Calculated properties

According to rev-vdW-DF2 on r2SCAN+rVV10 geometries, the reaction Hf-O + H2 → Hf-H + H-O of one molecule with one Hf-O bond in Hf2Si2O5N2 with an amorphous structure (at one 2.11 Å bond picked for a low product, with the attacked Hf bonded to 4 O and 2 N, and the leaving O to 3 Hf at angles of 91° and 122° to the bond) (remark: not checked against measurements; a learned potential made the glass; the search is unsure in glasses with a metal) has a pre-reaction complex (PRC) formation energy from the free gas molecule and the empty glass host of 0.91 eV.
At the PBE0-D3(BJ) on r2SCAN+rVV10 geometries level, the reaction Si-O + CH3OH → Si-OCH3 + H-O of one molecule with one Si-O bond in phosphosilicate glass with one P to eight Si (modelled as Si32P4O74) (at one 1.62 Å bond picked as typical, with the attacked Si bonded to 4 O, and the leaving O to 2 Si at an angle of 131° to the bond) (remark: not checked against measurements; the glass is a bond-switching model) shows a pre-reaction complex (PRC) formation energy from the free gas molecule and the empty glass host of -0.21 eV.
According to rev-vdW-DF2 on r2SCAN+rVV10 geometries, the reaction Sr-O + NH3 → Sr-NH2 + H-O of one molecule with one Sr-O bond in SrTiO3 with an amorphous structure (at one 2.79 Å bond picked as typical, with the attacked Sr bonded to 8 O, and the leaving O to 3 Ti and 2 Sr at angles of 75°, 83°, 88° and 161° to the bond) (remark: not checked against measurements; a learned potential made the glass; other bonds change too; the search is unsure in glasses with a metal) has a pre-reaction complex (PRC) formation energy from the free gas molecule and the empty glass host of 1.19 eV.
At the rev-vdW-DF2 on r2SCAN+rVV10 geometries level, the reaction Si-O + HBr → Si-Br + H-O of one molecule with one Si-O bond in bond-switching model of amorphous SiO2 at normal density (one bond selected for low ETS, r = 1.64 Å, CN(attacked Si) = 4 O, CN(leaving O) = 2 Si, θ(Si–O–Si) = 113°) (remark: not checked against measurements; the glass is a bond-switching model) shows a pre-reaction complex (PRC) formation energy from the free gas molecule and the empty glass host of -0.17 eV.
According to PBE0-D3(BJ) on r2SCAN+rVV10 geometries, the reaction La-O + H2 → La-H + H-O of one molecule with one La-O bond in La2O3 with an amorphous structure (at one representative 2.31 Å La–O bond, attacked La coordinated by 5 O, leaving O by 4 La at 98°, 103° and 124° to that bond) (remark: not checked against measurements; a learned potential made the glass; other bonds change too; the search is unsure in glasses with a metal) has a pre-reaction complex (PRC) formation energy from the free gas molecule and the empty glass host of 0.53 eV.
At the r2SCAN on r2SCAN+rVV10 geometries level, the reaction Ge-Se + NH3 → Ge-NH2 + H-Se of one molecule with one Ge-Se bond in GeSe with an amorphous structure (single representative bond, d(Ge–Se) = 2.4 Å, ∠Ge–Se–Ge = 94°, attacked Ge bonded to 2 Se + 2 Ge, leaving Se to 2 Ge) (remark: not checked against measurements; a learned potential made the glass; other bonds change too) shows a pre-reaction complex (PRC) formation energy from the free gas molecule and the empty glass host of 0.55 eV.
At the rev-vdW-DF2 on r2SCAN+rVV10 geometries level, the reaction Si-C + CH3OH → Si-OCH3 + H-C of one molecule with one Si-C bond in organosilicate glass (SiCOH) with 25% of its bridges as Si-CH2-Si (Si32C16O48H32 model) (site selected for a low-lying product state, Si–C distance 1.84 Å, first shell of 3 O and 1 C for the attacked Si, 2 H and 2 Si for the leaving C, Si–C–neighbor angles 106°, 111°, 117°) (remark: not checked against measurements; the glass is a bond-switching model) shows a pre-reaction complex (PRC) formation energy from the free gas molecule and the empty glass host of -0.63 eV.
At the r2SCAN+rVV10 level, the reaction Si-O + CH3OH → Si-OCH3 + H-O of one molecule with one Si-O bond in porous organosilicate glass (SiCOH) with a CH3:Si ratio of 2:3 (Si27C18O45H54 model) (a single typical 1.62 Å bond between the attacked Si (bound to 3 O, 1 C) and the leaving O (bound to 2 Si, bond angle 150°)) (remark: not checked against measurements; the glass is a bond-switching model) shows a pre-reaction complex (PRC) formation energy from the free gas molecule and the empty glass host of -0.39 eV.